crystal & space group & system & observed & functional & remark & result \\
\hline
rhombohedral TiTa$_{3}$C$_{3}$ & R3m & - & - & PET-MAD-S 1.6 (machine-learned potential) & - & atomic volume 12 Å³ per atom \\
monoclinic CdZnCl$_{4}$ & C2/m & two-dimensional crystal, 1 ML & - & PBE+D3(BJ) & - & formation energy per atom -1.1 eV atom⁻¹ \\
ScBiSb$_{2}$Te$_{6}$ & - & neutral V$_\text{Te}$ (site 3 of 6) in a sheet, 20-atom supercell & - & PBEsol & doubtful & E$_{vac}$ − E$_{VBM}$ 4.8 eV \\
tetragonal CdAs$_{2}$ & I4$_{1}$22 & Ga$_\text{Cd}$, 1/8 substitution & - & r²SCAN & - & substitution energy 0.5 eV \\
cubic GaN & - & Ge$_\text{Ga}$, 1/27 substitution & - & r2SCAN+rVV10 & doubtful & substitution energy 2.3 eV \\
GeS & - & sheet & - & LDA+SOC & - & CBM depth below vacuum 3.7 eV \\
monoclinic Hf$_{4}$ZrSe$_{10}$ & C2/m & - & - & HSE06@PBE & - & computed smallest valence-to-conduction band gap at the same k-point 1.620 eV \\
rhombohedral Hg$_{2}$PBr & R3m & two-dimensional crystal, 3 layers thick & - & LDA & doubtful & E$_{vac}$ − E$_{F}$ 5.4 eV \\
Ge$_{3}$C & - & (11$\bar{2}$0) slab, with a thickness of about 7 Å & - & PBEsol & - & E$_{vac}$ − E$_{VBM}$ 4.5 eV \\
tetragonal La$_{3}$PTe$_{2}$(110) surface & I4/mmm & t$_{film}$ = 12.7 Å & - & PBEsol & doubtful & DOS(E$_{F}$) 0.374 states/eV per atom \\
orthorhombic Ta$_{2}$O$_{5}$(010) surface & Cmmm & t$_{film}$ = 19.7 Å & Ta2O5 (phase not stated): electron affinity 3.3 eV & PBE & - & CBM depth below vacuum 4.6 eV \\
orthorhombic K$_{4}$SnI$_{6}$ & Pbam & - & - & PBEsol & - & hole effective mass (harmonic mean over directions) 1.951 m_e \\
D022 NbAl$_{3}$ & - & - & - & PET-OMAD-S (machine-learned potential) & - & atomic volume 16 Å³ per atom \\
monoclinic CoPdGeSi(100) surface & P2$_{1}$ & t$_{film}$ = 9.4 Å & - & PBE & - & E$_{vac}$ − E$_{F}$ 4.5 eV \\
monoclinic In$_{2}$AlP$_{3}$(010) surface & Cc & t$_{film}$ = 6.1 Å & - & LDA & - & CBM depth below vacuum 5.0 eV \\
trigonal PtS$_{2}$ & P$\bar{3}$m1 & two-dimensional crystal, 4 layers thick & - & r²SCAN & - & E$_{vac}$ − E$_{VBM}$ 5.5 eV \\
orthorhombic Ru$_{3}$Al(010) surface & Immm & t$_{film}$ = 4.3 Å & - & PBEsol & - & E$_{surf}$ 2.1 J/m² \\
TiGeO4 & Cmmm & (010) surface, 12.9 Å film & - & revPBE & - & CBM depth below vacuum 6.2 eV \\
monoclinic Ti$_{3}$CrCN$_{3}$ & Cm & - & - & PBEsol & - & magnetic moment per atom 0.2 Bohr magnetons per atom \\
cubic NaTh$_{3}$ & Pm$\bar{3}$m & - & - & LDA & doubtful: it includes the strain energy of another functional's geometry & ΔE$_{mix}$ vs. Fm$\bar{3}$m Th and Fm$\bar{3}$m Na 407.0 meV/atom \\
alpha-cristobalite SiO2 & P41212 & (100) surface, 7.6 Å film & SiO2 (amorphous): electron affinity 0.9 eV (298 K) & PBE0@PBE & - & CBM depth below vacuum 1.5 eV \\
trigonal SnSi$_{2}$Ge$_{3}$(11$\bar{2}$0) surface & P3m1 & hydrogen-terminated film, 8.1 Å thick & - & PBEsol & - & surface formation energy with respect to the bulk and H$_{2}$ molecules 0.232 J/m² \\
beta-GaSe & - & - & GaSe (phase not stated): formation enthalpy -38 kcal/mol (298 K) & PBE+D3(BJ) & - & formation energy per atom -0.6 eV atom⁻¹ \\
Be10HfZr & P6/mmm & - & - & PBE & - & transverse sound velocity v$_{t}$ of the polycrystalline aggregate 4.931 km/s; θ$_{D}$ from elastic constants 741.8 K \\